Compound; Symmetry; Method; Remark; Result
AgPdAsO6; P-31c, trigonal; DFT-r2SCAN; -; formation enthalpy -0.63 eV/atom
intermetallic Ti3Ga2Sn; Cmmm, orthorhombic; DFT-r2SCAN; metallic, and in good metals electrons carry most of the heat; "ratio of bulk to shear moduli (K/G) 1.63; longitudinal acoustic velocity 5.52 km/s; transverse wave speed cT 3.21 km/s; average elastic wave velocity vm 3.56 km/s; θD 414 K; minimum lattice thermal conductivity κ_min 1.0 W/m-K"
francium copper fluoride (Fr2Cu2F7); C2/m, monoclinic; DFT-r2SCAN; -; "minimum Cu–F interatomic distance 1.79 angstrom; minimum Fr–F interatomic distance 3.11 angstrom"
Mn(HSO4)2·H2O; P21/c, monoclinic; r²SCAN+U+rVV10; -; "ratio of bulk to shear moduli (K/G) 1.41; longitudinal acoustic velocity 4.57 km/s; transverse wave speed cT 2.76 km/s; average elastic wave velocity vm 3.05 km/s; θD 420 K; minimum lattice thermal conductivity κ_min 1.2 W/m-K"
intermetallic Ca4PtAg2; R-3m, rhombohedral; DFT-r2SCAN; -; "hyperbolic bandwidth 0.00 eV; avg. Im ε_inter for λ from 800 to 2500 nm 45"
strontium copper iron oxide (Sr3CuFe2O9); P-3m1, trigonal; r²SCAN+U; -; magnetic moment 0.00 Bohr magnetons per atom
TlMoF4; C2/c; DFT-HSE06; -; calculated smallest direct gap 3.77 eV
La3NbO4Se2F2; Pnma, orthorhombic; DFT-r2SCAN; -; "C11 172 GPa; C12 72.3 GPa; C13 62.3 GPa; C22 218 GPa; C23 70.0 GPa; C33 142 GPa"